Simulation summary

1. Ga2O3 in the amorphous state, O atom (bonded to 3 Ga at 1.85 to 1.96 Å), melt-quench model no. 4, without defects: r2SCAN with semicore states (remark: such values missed their lab check; a learned potential made the glass) electric quadrupole coupling constant C_Q of the O-17 nucleus 5.91 MHz
2. amorphous Si3N4 with 4.3 NH2 and 4.3 NH per nm², reaction N-H* + Hf(MeCp)2Me2 → N-Hf(MeCp)2Me* + CH4 (Hf(MeCp)2Me2 = dimethylbis(methylcyclopentadienyl)hafnium) at a full inhibitor layer of acetylacetone (enol) (bound by Hacac + NH2* → C5H7O2* + NH3; 3.4 per nm²), less one molecule per cell,, 1.16 nm² cell: r2SCAN+rVV10 (remark: one patch of a glass that a learned potential made; the slab has a lower form) qB(reacting N, TS) from Bader charge analysis -1.71 e, qB(reacting H, TS) from Bader charge analysis 0.34 e, qB(reacting Hf, TS) from Bader charge analysis 2.17 e, qB(reacting C, TS) from Bader charge analysis -0.43 e